{"formula": "CdPbS2", "sg": "Cm, no. 8", "case": "at 1.5 GPa", "xc": "rev-vdW-DF2", "volume per atom [Å³/atom]": 23.0}
{"formula": "ordered Sn0.5Si0.5O2", "sg": "C2221, no. 20", "case": "-2% biaxial strain in the (001) plane", "xc": "MACE-MPA-0 (machine-learned potential)", "volume per atom [Å³/atom]": 17.4}